First-principles data

r2SCAN meta-GGA run on SrPt2AlSi in #129 finished: average net Bader charge per Sr atom = 1.41 e, average net Bader charge per Pt atom = -1.98 e, average net Bader charge per Al atom = 1.78 e, average net Bader charge per Si atom = 0.77 e
r2SCAN meta-GGA run on CrMn2InN in #123 finished: absorption cross section per unit volume of a small sphere in water from 400 to 700 nm = 16 μm²/μm³, absorption cross section per unit volume of a small sphere in water from 700 to 1350 nm = 4.6 μm²/μm³
r2SCAN meta-GGA run on CaPd2Sb2 in #129 finished: electronic density of states N(EF) with SO coupling = 0.42 per eV per atom
r2SCAN meta-GGA run on Zr6FeSi2 in #189 finished: average net Bader charge per Zr atom = 1.02 e, average net Bader charge per Fe atom = -2.10 e, average net Bader charge per Si atom = -2.01 e
r2SCAN + SOC run on K5GaO4 in #59 finished: spin-orbit-induced spin splitting in the valence band = 0.00 meV, valence-band spin-splitting constant = 0.00 eV Å, magnitude of the conduction-band spin splitting = 0.00 meV, linear spin-splitting coefficient of the conduction band = 0.00 eV Å
r2SCAN meta-GGA run on Sc5HfAl6 in #71 finished: number of 3d electrons per scandium atom in filled states = 2.0, normalized first moment of the occupied Sc 3d projected density of states about EF = -2.00 eV, number of 5d electrons per hafnium atom in filled states = 3.3, normalized first moment of the occupied Hf 5d projected density of states about EF = -2.31 eV, number of 3p electrons per aluminum atom in filled states = 2.3, normalized first moment of the occupied Al 3p projected density of states about EF = -2.94 eV
r2SCAN+rVV10 run on C20H13I in R-3 finished: average volume of carbon atoms by Bader partitioning = 10.5 Å^3, average volume of hydrogen atoms by Bader partitioning = 6.8 Å^3, average volume of iodine atoms by Bader partitioning = 42.5 Å^3
r2SCAN meta-GGA run on Ca3Pd2Cu in #62 finished: Ca 3d partial density of states at the Fermi level per eV per Ca atom = 0.38, Pd 4d partial density of states at the Fermi level per eV per Pd atom = 0.11, Cu 3d partial density of states at the Fermi level per eV per Cu atom = 0.090
r2SCAN meta-GGA run on La6Ga2Sn in Immm finished: bulk modulus K = 37 GPa
HSE06 hybrid DFT run on Ca2InCl5 in #63 finished: calculated energy gap = 4.39 eV
r2SCAN+U run on K2MnSn3O8 in #160 finished: in-plane electron effective mass m*ab = 0.35 m_e, me* along c = 0.61 m_e
r2SCAN+rVV10 run on Rb2PtI5 in #65 finished: average net Bader charge per Rb atom = 0.85 e, average net Bader charge per Pt atom = 0.07 e, average net Bader charge per I atom = -0.35 e